{"compound": "gas-phase ion-pair formation e⁻ + PtMe2(PMe3) → PtMe2⁻ + PMe3⁺ + e⁻", "method": "r²SCAN-D4//ωB97X-D3(BJ)", "remark": "not checked against measurements", "thermochemical threshold energy at 0 K [eV]": 8.46}
{"compound": "Si(111), with one OH on each top Si atom", "system": "ordered monolayer of the aminosilane C16H37NSi (O-H* + R-SiMe2(NMe2) → O-SiMe2R* + HNMe2, R = dodecyl), 2.23 molecules per square nanometre, with 2 in the computational cell", "method": "rev-vdW-DF2", "number of gauche bonds in the tails [per cell]": 0, "mean number of bonds to the surface [per molecule]": 1, "mean bond length from the molecule's Si to the surface's O [Å]": 1.67}
{"compound": "C transport along the Σ9 (114) symmetric [1-10]-tilt grain boundary in face-centered cubic Ir", "method": "RPBE", "remark": "the same calculation in r2SCAN missed its lab check", "segregation energy from its most stable site in bulk Ir (negative if bound) [eV]": -1.56}
{"compound": "a shorted capacitor of polar (Pca21) Hf0.5Zr0.5O2 (111) between Ir(111) electrodes", "system": "6 cation planes thick, ordered alloy, fcc Ir strained to fit the film, abrupt single-domain model, polarization counted from cubic fluorite, with 1/2 O removed for each outermost cation at its top interface", "method": "RPBE on r²SCAN+rVV10 geometries", "remark": "not checked against measurements", "difference between the polarities in the two interfaces' mean electron barrier (polarized up minus down) [eV]": -0.09, "energy difference between the polarities (polarized up minus down) [J/m²]": -0.07}
{"compound": "LiF (100)", "system": "ligand transfer F* + Al(CH3)2(OCH3) → OCH3* + AlF(CH3)2, which hands OCH3 to a top Li atom (originally bonded to 5 F), 1.18 nm^2 surface supercell", "method": "r²SCAN+rVV10", "zero-point correction to the activation barrier (from the adsorbed state) [eV]": -0.02, "zero-point correction to the transition-state energy (relative to the separated reactants) [eV]": -0.01, "zero-point correction to the adsorption energy before reaction [eV]": 0.01, "zero-point correction to the reaction energy (from the separated reactants to the separated products) [eV]": 0.00}
{"compound": "Si-O acid hydrolysis step in wet etching of Sn silicate with aqueous H3O⁺ (cluster model SiF3-OSn(OH)3)", "system": "3 additional explicit water molecules, 1 M etchant, associative mechanism", "method": "ωB97M-V/SMD//B3LYP-D4", "remark": "this method missed its lab check; a structure keeps a stray imaginary mode; the metal has fewer neighbors than in many solids, so may react far more easily than its film; the metal may hold too few waters; forms with a further bridge, which can be much lower, were left out", "Gibbs energy barrier at 25 °C (largest rise from the reactants or any minimum reached first) [kJ/mol]": 41.5, "log10 of the Eyring rate per bond in s⁻¹ (25 °C, 1 mol/L of etchant)": 5.5}
{"compound": "gaseous ZrCl(NH2)", "system": "name: amidochlorozirconium", "method": "G0W0@ωB97X-D3(BJ)//ωB97X-D3(BJ)", "remark": "not checked against measurements; a ground state's spin is unsure", "binding energy of occupied level 1 (counted from the highest, with levels of like energy grouped) [eV]": 6.8, "binding energy of occupied level 2 (counted from the highest, with levels of like energy grouped) [eV]": 7.1, "binding energy of occupied level 3 (counted from the highest, with levels of like energy grouped) [eV]": 10.1, "binding energy of occupied level 4 (counted from the highest, with levels of like energy grouped) [eV]": 11.4, "binding energy of occupied level 5 (counted from the highest, with levels of like energy grouped) [eV]": 12.0, "binding energy of occupied level 6 (counted from the highest, with levels of like energy grouped) [eV]": 13.4}
{"compound": "rearranged form of bare β-Si3N4(0001), after adsorbing 4.7 HF per nm²", "system": "removal of one surface atom as SiF4(g), 1.50 nm² cell", "method": "r²SCAN+rVV10", "remark": "not checked against measurements; a rebuilt layer, which a real surface needn't reach; an upper bound", "removal energy (at the easiest site found, with any ligands taken from the surface) [eV]": 9.45}
{"compound": "the reactant complex of the gas-phase protolysis MoOCl3 + N2H4 → MoO(NH2NH)Cl2 + HCl", "system": "doublet", "method": "ωB97X-D3(BJ)", "Mo-Cl distance (bond that the reaction breaks) [Å]": 2.32, "Mo-Cl Mayer bond order (bond that the reaction breaks)": 0.93, "H-N distance (bond that the reaction breaks) [Å]": 1.02, "H-N Mayer bond order (bond that the reaction breaks)": 0.98, "Mo-N distance (bond that the reaction forms) [Å]": 2.22, "Mo-N Mayer bond order (bond that the reaction forms)": 0.56}
{"compound": "amorphous In-Ga oxide (In:Ga = 2:1)", "system": "O atom (bonded to 3 In and 1 Ga; 2.59 Å from the defect) at an O vacancy (charge +2; the missing O was bonded to 1 In and 2 Ga; nearest metals Ga at 2.1 Å, In at 2.2 Å, Ga at 2.6 Å, Ga at 2.8 Å and In at 3.6 Å)", "method": "r²SCAN", "remark": "not checked against measurements; a learned potential made the glass; includes a lasting rearrangement of the glass; without the cell's charged background, about 0.2 eV higher per unit of positive charge; with the core hole its sign may differ", "initial-state O 1s binding-energy shift (relative to its element's mean in the defect-free film) [eV]": 0.53, "initial-state O 1s binding-energy shift (relative to the same atom without the defect) [eV]": 0.21}
{"compound": "gas-phase dissociative electron attachment e⁻ + Hf(NHMe)(NMe2)3 → Hf(NMe2)3⁻ + NHMe", "method": "B2GP-PLYP-D3(BJ)//ωB97X-D3(BJ)", "remark": "not checked against measurements", "thermochemical threshold energy at 0 K [eV]": 4.15}
{"compound": "the reaction SiH3CH3* → CH3* + SiH3* on Si-terminated CoSi2(111) precovered with 0.7 iPr-dad per nm²", "system": "1.49 nm² cell, iPr-dad: 1,4-diisopropyl-1,4-diazabutadiene", "method": "r²SCAN+rVV10//rev-vdW-DF2", "remark": "not checked against measurements", "reaction energy (each species adsorbed separately) [eV]": -1.00}
{"compound": "bare (111)-oriented Rh", "system": "band of the symmetric N-H stretch of NH2 bonded to two Rh (2 modes per cell) at the reacting site after the step N2H4 → NH2* + NH2* (N2H4 dissociates at its N-N bond), supercell cross-section 1.0 nm²", "method": "rev-vdW-DF2", "remark": "such values missed their lab check in r2SCAN+rVV10; the product may have lower forms", "harmonic wavenumber (intensity-weighted mean) [cm-1]": 3295}
{"compound": "SiMe3Cl adsorbed on hydroxylated tetragonal SrTiO3(001), SrO-ended, with 3.3 OH that bridge two Sr and 3.3 lattice OH per nm²", "system": "adsorbed without dissociation, 0.83/nm²", "method": "r²SCAN+rVV10", "remark": "the real surface's reconstruction is left out; the surface is metastable, as it has a lower form; at best metastable, as a reacted form is lower in r2SCAN+rVV10", "shortest bond from adsorbate Cl to surface Sr [Å]": 3.32, "largest change in Si-Cl bond length on adsorption [Å]": 0.021, "largest change in Si-C bond length on adsorption [Å]": -0.010}
{"compound": "Si3H8* → SiH3SiH2SiH2* + H* on the Si-terminated TaSi2(10-12) surface with 3.9 N(CH3)2/nm² preadsorbed", "system": "cell cross-section 1.53 nm^2", "method": "optB88-vdW//rev-vdW-DF2", "remark": "not checked against measurements; an adsorbed state may be short-lived; it may split as it lands; the surface itself rearranges; the layer rearranges into a higher form than its reference, and a lower one may exist", "reaction energy (each species adsorbed separately) [eV]": -0.05}
{"compound": "amorphous indium gallium zinc oxide with an atomic ratio of In:Ga:Zn = 1:3:2", "system": "O atom (bonded to 2 Ga and 1 Zn at 1.84 to 2.00 Å), defect-free, melt-quenched sample 6", "method": "HSE06 on r²SCAN geometries", "remark": "such values missed their lab check; a learned potential made the glass", "quadrupole coupling C_Q of ¹⁷O [MHz]": 5.03}
{"compound": "HZO", "space_group": "#7", "system": "Sc_{Hf}-Ti_{Hf} pair, polar orthorhombic phase, Hf and Zr in alternate (001) planes, charge 0, spin 1/2, about C1 symmetry, nucleus: O with 1 Ti at 1.86 Å, 1 Zr at 2.26 Å and 1 Hf at 2.41 Å, 2.4 Å from the atom with the most spin", "method": "r²SCAN on HSE06 geometries", "remark": "a lower, rearranged state exists; the sign means little, as η is near 1", "quadrupole coupling eQVzz/h of ¹⁷O [MHz]": 2.50}
{"compound": "bulk ZnF2 crystal", "space_group": "P42/mnm", "system": "etch reaction ZnF2(s) + 2 CH3COOH(g) → Zn(CH3COO)2(g) + 2 HF(g)", "method": "ωB97M-V//r²SCAN+rVV10", "remark": "only r2SCAN+rVV10 has a lab check's verdict", "overall reaction energy per atom removed [eV]": 2.17}
{"compound": "a-Ga-Zn-O (cation ratio Ga:Zn = 2:1)", "system": "O atom (bonded to 1 Ga and 2 Zn at 1.87 to 1.91 Å), defect-free, melt-quenched sample 5", "method": "r²SCAN", "remark": "such values missed their lab check; a learned potential made the glass", "quadrupole coupling C_Q of ¹⁷O [MHz]": 5.55, "field-gradient asymmetry η": 0.46}
{"compound": "bilayer of GaSe-type GaInS2 (S-In-Ga-S from the bottom) on HfSe2 in AbC AccA stacking", "system": "stacking order: bottom → top, anions: uppercase, in-plane lattices: strained to match", "method": "optB86b-vdW", "remark": "not checked against measurements", "valence band maximum relative to the vacuum above [eV]": -5.293, "conduction band minimum relative to the vacuum above [eV]": -4.823}
{"compound": "wurtzite AlN", "space_group": "P63mc", "system": "Ge on Al's site next to O on N's site, charge +1, spin 1/2, about Cs symmetry, nucleus: N with 1 Ge at 1.89 Å and 3 Al at 1.90 to 1.93 Å, 1.89 Å from the atom with the most spin, mean of 2 alike", "method": "r²SCAN on HSE06 geometries", "remark": "this charge is never the stable one", "quadrupole coupling eQVzz/h of ¹⁴N [MHz]": 1.90, "net spin on the atom (in its Voronoi cell) [electrons]": 0.088}
{"compound": "magnesium oxide", "space_group": "#225", "system": "Li_{Mg}-Va_{Mg} pair, charge -1, spin 1, about C2v symmetry, nucleus: O with 6 Mg at 2.09 to 2.15 Å, 2.89 Å from the atom with the most spin, mean of 2 alike", "method": "HSE", "isotropic ¹⁷O hyperfine coupling a [MHz]": -2.23, "axial ¹⁷O hyperfine coupling b (A∥ = a + 2b) [MHz]": -3.39, "quadrupole coupling eQVzz/h of ¹⁷O [MHz]": -0.84, "field-gradient asymmetry η": 0.55, "net spin on the atom (in its Voronoi cell) [electrons]": 0.037, "net s spin on the atom (in its PAW sphere) [electrons]": 0.001}
{"compound": "amorphous In-Zn oxide (In:Zn = 5:1)", "system": "O atom (bonded to 2 In and 1 Zn; 2.73 Å from the defect) at interstitial H (charge +1; as a hydroxyl; nearest metals Zn at 2.5 Å, In at 2.6 Å, In at 2.6 Å, In at 3.0 Å and Zn at 3.2 Å)", "method": "r²SCAN", "remark": "not checked against measurements; a learned potential made the glass; without the cell's charged background, about 0.2 eV higher per unit of positive charge; with the core hole its sign may differ", "initial-state O 1s binding-energy shift (relative to its element's mean in the defect-free film) [eV]": -0.48, "initial-state O 1s binding-energy shift (relative to the same atom without the defect) [eV]": 0.18}
{"compound": "bare wurtzite ZnO(10-10)", "system": "surface O atom (bonded to 3 Zn, and to Zr of the adsorbate; 0.1 Å below the adsorbate-free surface's top heavy atom) beside the adsorbed product of the step Zr(NMe2)4 → Zr(NMe2)3* + NMe2*, coverage 0.75 per nm²", "method": "PBEsol ΔSCF on r²SCAN+rVV10 geometries", "remark": "its lab check passed, but had no case like this; the product may have lower forms", "core-level O 1s binding energy (from the vacuum level of the adsorbate-free surface, calibrated to one measured line) [eV]": 535.57, "core-level O 1s binding-energy shift (relative to the substrate's own line) [eV]": -0.05}
{"compound": "H impurity at the Σ5 (310)[001] symmetric tilt grain boundary in face-centered cubic Al", "system": "solute concentration at the boundary of 1 atom/1.01 nm²", "method": "RPBE", "remark": "the same calculation in r2SCAN missed its lab check", "segregation energy from an interstitial site in bulk Al (negative if bound) (most stable site) [eV]": -0.28}
{"compound": "α-alumina", "space_group": "#167", "system": "C_{Al}-Mg_{Al} pair, charge +2, spin 1, about C1 symmetry, nucleus: O with 3 Al at 1.79 to 1.87 Å, 2.55 Å from the atom with the most spin", "method": "PBEsol on HSE06 geometries", "isotropic ¹⁷O hyperfine coupling a [MHz]": -7.33, "axial ¹⁷O hyperfine coupling b (A∥ = a + 2b) [MHz]": -8.31, "quadrupole coupling eQVzz/h of ¹⁷O [MHz]": 2.72, "net spin on the atom (in its Voronoi cell) [electrons]": 0.140}
{"compound": "the first transition state in the aqueous cleavage of the Si-H bond of SiH-H on an edge of a ten-atom cage cut from silicon and capped with H, as on a (100) face (a cluster model of silicon) by water (helped by NH3)", "system": "3 further explicit waters, etchant at 1 mol/L, associative path; at this point: Si-O forms and H transfer", "method": "B3LYP-D4/C-PCM", "Si-H distance (bond to the leaving group) [Å]": 1.483, "magnitude of the imaginary frequency [cm-1]": 156, "Si-O distance (forming bond) [Å]": 2.419, "angle between the forming bond and the bond to the leaving group [degrees]": 80}
{"compound": "the gas-phase reaction Hf(CH3O)(MeCp)2(CH3) + HOSiH2OSiH2OH → Hf(OSiH2OSiH2OH)(CH3O)(MeCp)2 + CH4", "system": "path: direct proton transfer from the second OH; second reactant: a molecular model of a pair of neighbouring silanols; surface modeled: silica", "method": "transition-state theory with Eckart tunneling on ωB97M-V//ωB97X-D3(BJ)", "remark": "not checked against measurements; overstated, as the saddle lies below the reactants", "log10 of the rate constant in cm³ molecule⁻¹ s⁻¹ (100 °C, high-pressure limit)": -19.1, "log10 of the rate constant in cm³ molecule⁻¹ s⁻¹ (200 °C, high-pressure limit)": -19.0, "log10 of the rate constant in cm³ molecule⁻¹ s⁻¹ (300 °C, high-pressure limit)": -18.8, "log10 of the rate constant in cm³ molecule⁻¹ s⁻¹ (400 °C, high-pressure limit)": -18.7}
{"compound": "P_In near the interface of Al2O3 on InP(001) with In termination", "system": "8.6 Å into the InP from interface 2, the lower cation-terminated (001) face of InP against Al2O3, at a site bonded to 4 P", "method": "HISS", "remark": "one site in one model; shallow levels aren't counted; a stable charge may be missing", "stable charge with the Fermi level at the VBM of InP [e]": 1, "stable charge with the Fermi level at the CBM of InP [e]": 0.00}
{"compound": "reaction RuCl2(CO)3* → RuCl(CO)3* + Cl* on Ru/Si-terminated CsCl-type RuSi(110) with 6.2 CH3 per nm² preadsorbed", "system": "cell cross-section 0.97 nm^2", "method": "harmonic transition-state theory on optB88-vdW//rev-vdW-DF2", "remark": "the same calculation in rev-vdW-DF2 missed its lab check on clean surfaces' barriers; the barrier may be too high, as the path starts above the reactants' lowest state; the saddle has no imaginary mode on a rigid slab; the surface itself rearranges; the layer rearranges into a higher form than its reference, and a lower one may exist; may be too fast, as any rise to the separated fragments isn't counted", "log10 of the reaction probability per collision from the gas (300 °C, if the layer doesn't block it)": -2.1}
{"compound": "1H-NbS2 monolayer, free-standing, with one top-side S point vacancy and one Sb atom", "system": "at the site where it settles coming from above", "method": "rev-vdW-DF2", "shortest Sb-S distance [Å]": 2.65}
{"compound": "amorphous indium gallium zinc oxide with an atomic ratio of In:Ga:Zn = 3:1:1", "system": "In atom (bonded to 5 O at 2.06 to 2.41 Å), defect-free, melt-quenched sample 7", "method": "HSE06 on r²SCAN geometries", "remark": "such values missed their lab check, which had only other elements; a learned potential made the glass; the sign means little, as η is near 1", "quadrupole coupling C_Q of ¹¹⁵In [MHz]": 251}